When Fe3Co7 (Im-3m) is measured, the saturation magnetisation is 1.933 T (298 K). We ran r2SCAN meta-GGA on tetragonal Fe3Co7 in #123 and found that its largest local moment is 3.06 μ_B, its saturation magnetization is 2.27 T, its magnitude of the spin polarisation P at the Fermi energy is 50 % and its magnetic energy difference ΔE = E_other − E_FM (lowest-energy other order) is 122 meV per magnetic atom. When hexagonal Zr6ReBi2 in #189 is calculated with r2SCAN meta-GGA (remark: the magnetic order is undecided), the largest local moment is 0.09 μ_B, the saturation magnetization is 0.03 T and the magnitude of the spin polarisation P at the Fermi energy is 12 %. We ran r2SCAN meta-GGA on orthorhombic MnNiAs in #62 and found that its largest local moment is 3.92 μ_B, its saturation magnetization is 1.12 T, its magnitude of the spin polarisation P at the Fermi energy is 79 % and its magnetic energy difference ΔE = E_other − E_FM (lowest-energy other order) is 19 meV per magnetic atom. When orthorhombic TlFe2Se2 in #63 is calculated with r2SCAN meta-GGA (remark: the magnetic order is undecided), the largest local moment is 3.04 μ_B and the saturation magnetization is 0.00 T. We ran r²SCAN+U on trigonal BiNiIO6 in #163 and found that its largest local moment is 1.70 μ_B, its saturation magnetization is 0.00 T and its magnetic energy difference ΔE = E_other − E_FM (lowest-energy other order) is -2 meV per magnetic atom. When hexagonal SrCe2N3 in #194 is calculated with r2SCAN meta-GGA (remark: the magnetic order is undecided), the largest local moment is 0.42 μ_B, the saturation magnetization is 0.00 T, the magnitude of the spin polarisation P at the Fermi energy is 0.00 % and the magnetic energy difference ΔE = E_other − E_FM (lowest-energy other order) is 0.0 meV per magnetic atom. When monoclinic Li4Ni3Ti5O16 in #4 is calculated with r²SCAN+U (remark: the magnetic order is undecided), the largest local moment is 1.67 μ_B, the saturation magnetization is 0.16 T and the magnetic energy difference ΔE = E_other − E_FM (lowest-energy other order) is 0.0 meV per magnetic atom. When BaMgCoN2 in C2/m is calculated with r2SCAN meta-GGA, the largest local moment is 1.65 μ_B, the saturation magnetization is 0.00 T and the magnetic energy difference ΔE = E_other − E_FM (lowest-energy other order) is -156 meV per magnetic atom.